Computed values

Crystal & Space group & Case & Method & Result \\
\hline
ZrCoZn5 & P4/mmm, no. 123 & (001)-plane biaxial strain: -2.4%, cell clamped out of plane & DFT (r2SCAN) & ⟨dNN⟩ 2.501 Å; d_min(Co–first shell) 2.396 Å; longest Co bond length in the first coordination shell 2.396 Å \\
MnOs6Ga & P-6m2, no. 187 & keeping the MnNi6Ga lattice & DFT (r2SCAN) & ⟨dNN⟩ 2.472 Å; ⟨d⟩ from the Os site to its 12 NNs 2.512 Å \\